At the DFT-PBEsol level, the (010) surface of NiPdSi2 (Pmc21) (thickness t = 11.7 Å) shows a work function of 4.38 eV.
According to DFT (LDA), a sheet of AlB5N6 (Cm) (layer number N = 1) (remark: doubtful: it includes the strain energy of another functional's geometry) has a formation energy of -1.27 eV per atom.
According to PBE+D3(BJ), a substitutional zinc impurity at the gallium site (Zn_Ga) (site 2 of 4) in Ga4S3Se (P1) (1 in every 16 substituted) has a substitution energy of 0.83 eV.
According to DFT (LDA), a sheet of SeSnTeZn (R3m) (2L) has a calculated band gap of 0.00 eV.
According to DFT (LDA), H6LaO6Y (P-6) has a volume of 8.7 Å³ per atom.
At the DFT-PBEsol level, Ga4Sc2AlInO12 (P1) shows a formation energy of -2.39 eV per atom.
According to PET-MAD-S 1.6 (machine-learned potential), Al3N4Sc (Pm-3m) has a bulk modulus of 242 GPa.
According to DFT-r2SCAN, a substitutional tin impurity at the titanium site (Sn_Ti) in corundum-type titanium sesquioxide (R-3c) (Sn doping level: 25%) (remark: doubtful) has a density of states within about 0.4 eV of the Fermi level of 0.666 states/eV per atom.
Experimentally, CrO3 (Ama2) has an optical gap of 2.0 eV (crystalline). At the PBE0 level, chromium(VI) oxide (Ama2) shows a calculated band gap of 4.13 eV.
At the DFT-PBEsol level, the (0001) surface of beta-germanium(IV) nitride (thickness t = 4.6 Å) shows a mean distance to the nearest neighbour of 1.786 Å, a distance between the film's outermost nuclei of 3.833 Å and a shortest distance between two atoms of 1.729 Å.
According to revTPSS, Mo2NbS8W (Pmm2) has a density of states within about 0.4 eV of the Fermi level of 0.236 states/eV per atom.
According to DFT-PBE, Ge substituting for Ga (site 2 of 5) in InGa5As6 (P3m1) (1 in 20) (remark: doubtful: it includes the strain energy of another functional's geometry) has a substitution energy of 0.92 eV.
At the DFT-PBE level, a substitutional tantalum impurity at the ruthenium site (Ta_Ru) in marcasite-type ruthenium ditelluride (Pnnm) (1 in every 8 substituted) shows a lattice constant a of 5.472 Å, a lattice constant b of 6.541 Å, a lattice constant c of 4.008 Å, a mean distance from the doped site to its 6 nearest neighbours of 2.731 Å and a change in volume per atom of 2.183 %.
At the DFT-r2SCAN level, the (11-20) surface of Pb4Se5Sn (R-3m) (thickness t = 6.6 Å) shows an ionization energy of 4.07 eV.
According to DFT-PBE, In substituting for Al (site 1 of 4) in GaAl4P5 (Cm) (1 in 12) has a calculated widest gap near the Fermi level of 1.546 eV and a calculated gap between filled and empty levels of 1.546 eV.
At the DFT (LDA) level, a neutral Mo vacancy (next to 3 S and 3 Se) in Mo2SSe3 (P3m1) (24-atom cell) shows a net spin moment of the cell of 0.004 μB and a largest spin moment on one atom of 0.000 μB.
According to DFT-PBEsol, ZrTiSi4 (F222) has a volume of 15.1 Å³ per atom.
At the PBE+D3(BJ) level, a sheet of S5Se3Sn4 (Pm) (layer number N = 1) shows a formation energy of -0.40 eV per atom.
According to DFT-PBEsol, a (111) film of Rh (about 11 Å thick) has a work function of 5.31 eV.
According to DFT-PBE, F6RbSnTl (P3m1) has a volume of 18.4 Å³ per atom.
At the DFT-PBEsol level, a (111) film of molybdenum (about 10 Å thick, with tungsten in place of the outermost molybdenum) shows a density of states within about 0.2 eV of the Fermi level of 0.693 states/eV per atom.
At the DFT (LDA) level, the (11-20) surface of AsGaInN (R3m) (thickness t = 5.6 Å) shows an electron affinity of 4.96 eV.
At the DFT-PBE level, the (11-20) surface of hcp elemental silver (thickness t = 5.9 Å) (remark: doubtful) shows a density of states within about 0.2 eV of the Fermi level of 0.438 states/eV per atom.
At the DFT-PBEsol level, Fe2Ni3Ru (P4/mmm) shows a lattice constant a of 2.503 Å, a lattice constant c of 10.76 Å, a density of 9.576 g/cm³, a mean distance to the nearest neighbour of 2.491 Å and a mean distance from Ni to its 12 nearest neighbours of 2.514 Å.